Computed values

DFT (r2SCAN) run on Ni2N (No. 123) finished: shear modulus = 85 GPa, Young's modulus = 229 GPa
DFT (r2SCAN) run on AlScY (No. 194) finished: shear modulus = 46 GPa, Young's modulus = 111 GPa
DFT (r2SCAN) run on Pd13Li2 (No. 2) finished: shear modulus = 53 GPa, Young's modulus = 144 GPa
DFT (r2SCAN) run on AlPtY (No. 62) finished: shear modulus = 37 GPa, Young's modulus = 100 GPa